DFT results

Ba3Mo2O9 (R-3m) by DFT (PBEsol) -> B0 107 GPa
Cu₅Ta (C2/m, monoclinic) by r2SCAN meta-GGA -> B0 171 GPa
Sc3As2Te (P63/mmc) by PET-OMat-S (machine-learned potential) -> B0 75 GPa
RhCoMnHf (F-43m, cubic) by r2SCAN meta-GGA -> B0 172 GPa
CuFeTi₃ (Fmmm, orthorhombic) by PET-OMat-S (machine-learned potential) -> B0 110 GPa
Co₃Cr₅ (Cmmm, orthorhombic) by DFT (PBEsol) -> B0 264 GPa
BaCa2Zn2CdSn (R3m) by DFT (PBEsol) -> B0 32 GPa
NbSrF₆ (Fm-3m, cubic) by DFT-LDA -> B0 68 GPa
RuNbLiGe (F-43m, cubic), using the LiNbRuSi cell parameters by DFT-LDA -> B0 220 GPa
MgCdZn4Se6 (P3m1) by PET-OMAD-S (machine-learned potential) -> B0 56 GPa
V2Ni3Zn (P4/mmm) by PET-OMat-S (machine-learned potential) -> B0 173 GPa
MnRuLaSi₂ (I-4m2, tetragonal) by DFT-LDA (remark: doubtful) -> B0 136 GPa